NaCdVO4 (space group Cmcm) was studied in derived from the RPA on formation and cohesion (on r2SCAN's orbitals), where its formation energy per oxygen atom in the random phase approximation equals -3.67 eV.

Within derived from the RPA on formation and cohesion (on r2SCAN's orbitals), orthorhombic SrB4O7 (space group Pmn21) is found to have a formation energy per oxygen atom in the random phase approximation of -4.93 eV.

tetragonal Ba2Ta5O9 (space group P4/mmm) was studied in derived from the RPA on formation and cohesion (on r2SCAN's orbitals), where its formation energy per oxygen atom in the random phase approximation equals -4.95 eV.

Within derived from the RPA on formation and cohesion (on r2SCAN's orbitals), wollastonite (CaSiO3) (space group P-1) is found to have a formation energy per oxygen atom in the random phase approximation of -5.53 eV.

double perovskite Sr2CaMoO6 was studied in derived from the RPA on formation and cohesion (on r2SCAN's orbitals), where its formation energy per oxygen atom in the random phase approximation equals -4.79 eV.

Within derived from the RPA on formation and cohesion (on r2SCAN's orbitals), orthorhombic LaInO3 (space group Pnma) is found to have a formation energy per oxygen atom in the random phase approximation of -4.63 eV.

Within derived from the RPA on formation and cohesion (on r2SCAN's orbitals), monoclinic CaHfGeO5 (space group C2/c) is found to have a formation energy per oxygen atom in the random phase approximation of -4.86 eV.

cubic TaO (space group Pm-3m) was studied in derived from the RPA on formation and cohesion (on r2SCAN's orbitals), where its formation energy per oxygen atom in the random phase approximation equals -4.22 eV.

Within derived from the RPA on formation and cohesion (on r2SCAN's orbitals), ilmenite-type CdTiO3 is found to have a formation energy per oxygen atom in the random phase approximation of -4.13 eV.

Within derived from the RPA on formation and cohesion (on r2SCAN's orbitals), tetragonal Ba3Sc2O7 (space group I4/mmm) is found to have a formation energy per oxygen atom in the random phase approximation of -5.21 eV.

Within derived from the RPA on formation and cohesion (on r2SCAN's orbitals), orthorhombic BiScO4 (space group Cmmm) is found to have a formation energy per oxygen atom in the random phase approximation of -3.21 eV.

tetragonal Ba2YTaO6 (space group I4/m) was studied in derived from the RPA on formation and cohesion (on r2SCAN's orbitals), where its formation energy per oxygen atom in the random phase approximation equals -5.82 eV.

Within derived from the RPA on formation and cohesion (on r2SCAN's orbitals), CTGS (Ca3Ga3TaSi2O14) is found to have a formation energy per oxygen atom in the random phase approximation of -4.82 eV.

Within derived from the RPA on formation and cohesion (on r2SCAN's orbitals), TiSnO4 (space group Cmmm) is found to have a formation energy per oxygen atom in the random phase approximation of -3.82 eV.

orthorhombic CaAlO(BO3) (space group Ccc2) was studied in derived from the RPA on formation and cohesion (on r2SCAN's orbitals), where its formation energy per oxygen atom in the random phase approximation equals -5.59 eV.

double perovskite Ba2MgWO6 (space group Fm-3m) was studied in derived from the RPA on formation and cohesion (on r2SCAN's orbitals), where its formation energy per oxygen atom in the random phase approximation equals -5.00 eV.

tetragonal Ba3Hf2O7 (space group I4/mmm) was studied in derived from the RPA on formation and cohesion (on r2SCAN's orbitals), where its formation energy per oxygen atom in the random phase approximation equals -6.07 eV.

tetragonal SrHfO3 (space group I4/mcm) was studied in derived from the RPA on formation and cohesion (on r2SCAN's orbitals), where its formation energy per oxygen atom in the random phase approximation equals -6.10 eV.

beta-B2O3 (space group Cmc21) was studied in derived from the RPA on formation and cohesion (on r2SCAN's orbitals), where its formation energy per oxygen atom in the random phase approximation equals -4.30 eV.

Within derived from the RPA on formation and cohesion (on r2SCAN's orbitals), rhombohedral RhBO3 (space group R-3c) is found to have a formation energy per oxygen atom in the random phase approximation of -2.89 eV.

pyrochlore Y2Pt2O7 was studied in derived from the RPA on formation and cohesion (on r2SCAN's orbitals), where its formation energy per oxygen atom in the random phase approximation equals -3.48 eV.

Within derived from the RPA on formation and cohesion (on r2SCAN's orbitals), tetragonal ordered Hf0.25Zr0.75O2 (space group I-42m) is found to have a formation energy per oxygen atom in the random phase approximation of -5.53 eV.

Within derived from the RPA on formation and cohesion (on r2SCAN's orbitals), MgSn2O5 (space group C2/c) is found to have a formation energy per oxygen atom in the random phase approximation of -3.49 eV.

Sr2La2O5 (space group Cmcm) was studied in derived from the RPA on formation and cohesion (on r2SCAN's orbitals), where its formation energy per oxygen atom in the random phase approximation equals -5.91 eV.